Simulation summary

antimony replacing silicon at the interface of C54 TiSi2(010) on Si(001), at a coverage of 1.35 × 10¹⁴ atoms cm⁻² by HSE (remark: an idealized interface; the same calculation in r2SCAN failed its lab check) → Schottky barrier height change for electrons relative to the clean interface -0.12 eV
palladium contact on GaN, Pd(001)/GaN(0001), with germanium on the gallium site at the interface, at a coverage of 1.42 × 10¹⁴ atoms cm⁻² by r²SCAN (remark: a lone dopant may differ; an idealized interface; this method failed its lab check on Si and Ge) → Schottky barrier height change for electrons relative to the clean interface -0.07 eV
Te in place of As at the interface of Pt(001) on GaAs(001), 1.56×10¹⁴ per cm² by r²SCAN (remark: a lone dopant may differ; an idealized interface; this method failed its lab check on Si and Ge) → Schottky barrier height change for electrons relative to the clean interface 0.01 eV
Zr substituting for Co at the type-B CoSi2(111)/Si(111) interface, at a coverage of 1.95 × 10¹⁴ atoms cm⁻² by r²SCAN (remark: another sort of site lies lower; a lone dopant may differ; an idealized interface; this method failed its lab check) → Schottky barrier height change for electrons relative to the clean interface 0.02 eV
Bi substituting for Si at the NiSi2(001)/Si(001) interface, at a coverage of 1.69 × 10¹⁴ atoms cm⁻² by r²SCAN (remark: the Fermi level reaches a band edge; an idealized interface; this method failed its lab check) → Schottky barrier height change for electrons relative to the clean interface -0.25 eV
O_N at the TiN(111)/GaN(10-10) interface, at a coverage of 3.03 × 10¹⁴ atoms cm⁻² by r²SCAN (remark: a lone dopant may differ; an idealized interface; this method failed its lab check on Si and Ge) → Schottky barrier height change for electrons relative to the clean interface -0.07 eV
indium replacing silicon at the interface of C54 TiSi2(010) on Si(001), at a coverage of 1.35 × 10¹⁴ atoms cm⁻² by HSE (remark: an idealized interface; the same calculation in r2SCAN failed its lab check) → Schottky barrier height change for electrons relative to the clean interface 0.03 eV
As substituting for Si at the HfSi2(010)/Si(001) interface, at a coverage of 1.69 × 10¹⁴ atoms cm⁻² by HSE (remark: an idealized interface; the same calculation in r2SCAN failed its lab check) → Schottky barrier height change for electrons relative to the clean interface -0.07 eV
substitutional As on the Si site at the type-A CoSi2/Si(111) interface, at a coverage of 1.95 × 10¹⁴ atoms cm⁻² by r²SCAN (remark: an idealized interface; this method failed its lab check) → Schottky barrier height change for electrons relative to the clean interface -0.14 eV
Sb substituting for Si at the NiSi(100)/Si(111) interface, at a coverage of 1.3 × 10¹⁴ atoms cm⁻² by r²SCAN (remark: an idealized interface; this method failed its lab check) → Schottky barrier height change for electrons relative to the clean interface 0.00 eV
Mo(110) contact on 4H-SiC(0001) with Si replaced by As at the interface, at a coverage of 1.22 × 10¹⁴ atoms cm⁻² by r²SCAN (remark: a lone dopant may differ; an idealized interface; this method failed its lab check on Si and Ge) → Schottky barrier height change for electrons relative to the clean interface -0.05 eV
carbon substituting for arsenic at the Ag(110)/GaAs(110) interface, at a coverage of 2.2 × 10¹⁴ atoms cm⁻² by HSE (remark: a lone dopant may differ; an idealized interface; the same calculation in r2SCAN failed its lab check on Si and Ge) → Schottky barrier height change for electrons relative to the clean interface 0.24 eV
Te substituting for Si at the MoSi2(110)/Si(001) interface, at a coverage of 1.12 × 10¹⁴ atoms cm⁻² by HSE (remark: an idealized interface; the same calculation in r2SCAN failed its lab check) → Schottky barrier height change for electrons relative to the clean interface -0.47 eV
Sb in place of As at the interface of Pt(001) on GaAs(001), 1.56×10¹⁴ per cm² by HSE (remark: a coarse k-mesh; an idealized interface; the same calculation in r2SCAN failed its lab check on Si and Ge) → Schottky barrier height change for electrons relative to the clean interface 0.06 eV
hydrogen interstitial at the Er3Si5(0001)/Si(111) interface, at a coverage of 1.3 × 10¹⁴ atoms cm⁻² by HSE (remark: a coarse k-mesh; an idealized interface; the same calculation in r2SCAN failed its lab check) → Schottky barrier height change for electrons relative to the clean interface 0.00 eV
Pt in place of Ni at the interface of NiGe(101) on Ge(111), 1.79×10¹⁴ per cm² by HSE (remark: a coarse k-mesh; an idealized interface; the same calculation in r2SCAN failed its lab check) → Schottky barrier height change for electrons relative to the clean interface -0.03 eV